HSE06 ΔSCF on r2SCAN geometries gives the Vac<sub>Zn</sub>–Vac<sub>Zn</sub> pair in zinc-blende ZnSe (space group F-43m) (charge -2, atom: Se with 3 Zn at 2.38 to 2.41 Å, 2.3 Å from the defect) (remark: such values missed their lab check, which had only other elements) a ΔE<sub>B</sub>(Se 3d) relative to the perfect crystal of -1.47 eV.

RPBE//r2SCAN+rVV10 gives initially bare Mo(100), after adsorbing 5.1 H per nm² (0.79 nm² cell) (remark: a rebuilt layer, which a real surface needn't reach; r2SCAN+rVV10 missed its lab check on level shifts; r2SCAN+rVV10's magnetism here may be an artefact) a work function (WF) of 4.32 eV and a modification-induced work function change, ΔΦ of 0.41 eV.

r2SCAN+rVV10//rev-vdW-DF2 gives the reaction MoI3* → MoI2* + I* on Si-terminated Mo5Si3(110) (remark: the same calculation in rev-vdW-DF2 missed its lab check; close to its periodic image, so may depend on the cell's size; the barrier may be too low, as DFT didn't follow the whole path) an E<sub>a</sub> from the adsorbed reactant of 0.30 eV.

r2SCAN+rVV10//rev-vdW-DF2 gives ligand detachment on Al-terminated Ni<sub>2</sub>Al<sub>3</sub>(10-11) (Al(N(CH<sub>3</sub>)<sub>3</sub>) → Al + N(CH<sub>3</sub>)<sub>3</sub>, all species adsorbed) (remark: the same calculation in rev-vdW-DF2 missed its lab check) an E<sub>a</sub> from the adsorbed reactant of 0.83 eV.

r2SCAN+rVV10 on rescaled rev-vdW-DF2 geometries gives Sc-doped Rh(111) (one substitutional Sc in the topmost layer) (remark: the same calculation in rev-vdW-DF2 missed its lab check on pure metals; the slab may have a lower magnetic state) a Sc-for-Rh substitution energy vs. solid scandium and rhodium of -2.71 eV and an energy change on moving the impurity to this site from an equivalent site 4.3 Å below the surface of -0.65 eV.

rev-vdW-DF2 predicts that the reaction Ru(EtCp)(dmpd)* + O* → Ru(CH3C(CH)CHC(CH2)CH3)(EtCp)* + OH* on Ru(10-15) precovered with 5.9 O per nm² (1.69 nm² cell, dmpd: 2,4-dimethylpentadienyl) (remark: this method missed its lab check on clean surfaces' barriers; the barrier may be far too high, as the path may not begin at the reactant's lowest pose; the layer rearranges into a higher form than its reference, and a lower one may exist; the search may have missed a lower arrangement of the layer; the clean surface's cell may differ in width; it binds differently on the clean surface) has a transition-state destabilisation relative to the clean surface, both energies referenced to the gas (positive = less stable) of 3.66 eV.

HISS gives interstitial O in amorphous InGaZnO4 (cooled at 270 K/ps) (at a site where it rests at charge 0 as a peroxide ion, with O bonded to Zn at 2.01 Å, Zn at 2.05 Å, In at 2.34 Å, and O bonded to Zn at 2.06 Å, Ga at 2.14 Å) (remark: a learned potential made the glass; not checked against measurements, and a related check on crystals missed; a single hole may be bound too weakly; one site in one model; includes a lasting rearrangement of the glass; a lower form of another sort isn't counted) an effective U of the defect of -0.81 eV.

r2SCAN+rVV10 gives a surface O atom (bonded to 2 H and Hf; donating 2 H bonds to Cl; 0.2 Å above the adsorbate-free surface's top heavy atom) beside intact adsorbed WCl6 on amorphous HfO<sub>2</sub> with 6.7 OH groups/nm² (coverage 0.84 per nm²) (remark: one small patch, and a learned potential made the glass; at best metastable, as a reacted form is lower; a bond of the surface opens) a shortest O–H bond of 0.99 angstrom, a longest O–H bond length of 1.00 angstrom, an O–Hf bond length of 2.16 angstrom and a d<sub>min</sub>(H···Cl) as H-bond donor of 1.97 angstrom.

HSE06 on r2SCAN geometries gives an O atom (bonded to 2 Ga and 1 Zn; 3.75 Å from the defect) at an O vacancy holding one H (charge +1; as H on metal; the missing O was bonded to 1 In, 1 Ga and 2 Zn; nearest metals Ga at 1.9 Å, Zn at 2.3 Å, In at 2.5 Å, Zn at 2.6 Å and Ga at 3.2 Å) in amorphous In-Ga-Zn oxide (In:Ga:Zn = 3:2:1) (remark: such values missed their lab check; a learned potential made the glass; includes a lasting rearrangement of the glass) a ¹⁷O NMR quadrupolar coupling parameter C_Q of 5.63 MHz.

r²SCAN gives a Zn atom (bonded to 4 O and 1 H; to 4 O without the defect; 1.93 Å from the defect) at interstitial H (charge -1; as H on metal; nearest metals Zn at 1.9 Å, In at 1.9 Å, Zn at 1.9 Å, Zn at 3.2 Å and Zn at 3.2 Å) in amorphous indium-zinc oxide (1:2 In:Zn) (remark: such values missed their lab check; a learned potential made the glass; usually not the lowest form at this charge; includes a lasting rearrangement of the glass; the sign means little, as η is near 1) a ⁶⁷Zn quadrupole coupling constant (C_Q) of 30.9 MHz and an asymmetry parameter of the nuclear quadrupole interaction of 0.91.

r2SCAN molecular dynamics predicts that a recoiling C atom in SiC (space group P63mc) (4H polytype, on one of the polytype's inequivalent sites, bonded to 4 Si, 192-atom cell at 0 K, kicked about 3° off [10-10], 59° from pointing at a bonded neighbour, on a line that passes 0.7 Å from the Si atom 3.5 Å ahead) (remark: not checked against measurements; from the kinematics of one head-on collision with a free atom) has a minimum incident H ion energy to transfer the threshold displacement energy (any surviving defect) of 109 eV, a minimum incident He ion energy to transfer the threshold displacement energy (any surviving defect) of 41.5 eV, a minimum incident B ion energy to transfer the threshold displacement energy (any surviving defect) of 31.2 eV, a minimum incident F ion energy to transfer the threshold displacement energy (any surviving defect) of 32.8 eV, a minimum incident Ar ion energy to transfer the threshold displacement energy (any surviving defect) of 43.7 eV and a minimum incident As ion energy to transfer the threshold displacement energy (any surviving defect) of 65.3 eV.

transition-state theory on ωB97M-V//r2SCAN+rVV10 predicts that the etch step *Y + *OH + HCl(g) + H2O(g) → *Y-Cl + H2O(g) + H2O(g) (HCl turning OH into H2O, with H2O as the proton's relay) on hydroxylated bixbyite Y2O3(111), with 3.1 bridging OH per nm² (1.94 nm² cell) (remark: not checked against measurements; a barrierless path may exist; a lower path may exist; the barrier may be largely the molecule's release from another site) has a log10 k (k in s⁻¹) at 25 °C, starting from the adsorbed state of 9.4, a log10 k (k in s⁻¹) at 250 °C, starting from the adsorbed state of 10.4 and a log10 k (k in s⁻¹) at 600 °C, starting from the adsorbed state of 11.0.

PBEsol on HSE06 geometries predicts that the Cr<sub>Si</sub> defect in sinoite (Si<sub>2</sub>N<sub>2</sub>O) (charge -2, spin 2, about C1 symmetry, nucleus: Si with 1 O at 1.65 Å and 3 N at 1.65 to 1.76 Å, 3.03 Å from the atom with the most spin) has a Voronoi atomic spin population ρ of 0.019 electrons.

DD-PBE0 on r2SCAN geometries predicts that an extra Ag atom in organosilicate glass (SiCOH) with one methyl group to each Si (Fermi level at mid-gap) (remark: not checked against measurements; the glass is a bond-switching model) has a stable charge state q of 1 e.

PBE0-D3(BJ)/SMD//B3LYP-D4 predicts that the reaction H<sub>2</sub>O<sub>2</sub> + Sc(OH)<sub>2</sub>(NHScF<sub>2</sub>(H<sub>2</sub>O))(H<sub>2</sub>O) → ScF<sub>2</sub>(OOH)(H<sub>2</sub>O) + Sc(OH)<sub>2</sub>(NH<sub>2</sub>)(H<sub>2</sub>O) in water (undissociated molecules at 1 mol/L in pure water, no explicit solvent) (remark: checked against only a few measurements) has a reaction Gibbs energy Δ<sub>r</sub>G at 25 °C of -55.2 kJ/mol.

r²SCAN predicts that Se on Si's site next to Sn on Si's site in diamond cubic Si (space group Fd-3m) (net spin 1 μB at charge +1 and 0 μB at charge 0) (remark: such values missed their lab check) has a full width at half maximum of the emission band at 0 K for electron capture at charge +1 of 0.05 eV and an emission linewidth at 0 K for hole capture by the 0 charge state of 0.05 eV.